According to HSE06 on r²SCAN geometries, a Ga atom (bonded to 5 O; 2.95 Å from the defect) at an O vacancy with one H 2.9 Å away (charge -1; as H on metal; the missing O was bonded to 3 Ga; the metals nearest to the vacant site are Ga at 1.5 Å, Ga at 1.6 Å, Ga at 2.1 Å, Ga at 3.1 Å and Ga at 3.5 Å) in amorphous GaZnO_x (Ga/Zn = 5/1) (remark: such values missed their lab check; a learned potential made the glass; metals trap two of the electrons; the sign means little, as η is near 1) has a quadrupole coupling C_Q of ⁷¹Ga of -7.5 MHz.
According to r²SCAN, a Ga atom (neighbours O at 1.84, 1.94, 1.95 and 2.01 Å; H at 1.64 Å; nearest metal Ga at 3.06 Å; 1.64 Å from the defect) at an O vacancy holding one H (charge +1; as H on metal; the missing O was bonded to 1 In and 2 Ga; nearest metals Ga at 1.9 Å, In at 2.2 Å, Ga at 2.3 Å, Ga at 3.1 Å and Ga at 3.7 Å) in amorphous In-Ga oxide (In:Ga = 1:2) (remark: such values missed their lab check; a learned potential made the glass; the sign means little, as η is near 1) has a quadrupole coupling C_Q of ⁷¹Ga of -6.1 MHz and a field-gradient asymmetry η of 0.96.
According to HSE06 on r²SCAN geometries, a Ga atom (bonded to 5 O at 1.83 to 2.25 Å) in Ga2O3 (amorphous) (pristine structure from quench run 5) (remark: such values missed their lab check; a learned potential made the glass) has a quadrupole coupling C_Q of ⁷¹Ga of -20.4 MHz.
At the LAK on r²SCAN geometries level, a Ga atom (bonded to 5 O; to 4 O without the defect; 3.38 Å from the defect) at an O vacancy (charge +2; the missing O was bonded to 2 Ga and 1 Zn; nearest metals Ga at 1.9 Å, Ga at 2.2 Å, Zn at 2.5 Å, Ga at 3.4 Å and Ga at 3.5 Å) in amorphous Ga-Zn oxide (Ga:Zn = 2:1) (remark: such values missed their lab check; a learned potential made the glass) shows a quadrupole coupling C_Q of ⁷¹Ga of 23.5 MHz.
At the r²SCAN level, a Ga atom (bonded to 4 O; 2.89 Å from the defect) at an O vacancy holding two H (charge 0; as two H on metals; the missing O was bonded to 3 Ga; nearest metals Ga at 2.0 Å, Ga at 2.1 Å, Ga at 2.5 Å, Ga at 3.4 Å and In at 3.5 Å) in amorphous InGaO_x (In/Ga = 1/5) (remark: such values missed their lab check; a learned potential made the glass) shows a quadrupole coupling C_Q of ⁷¹Ga of -13.5 MHz and a field-gradient asymmetry η of 0.44.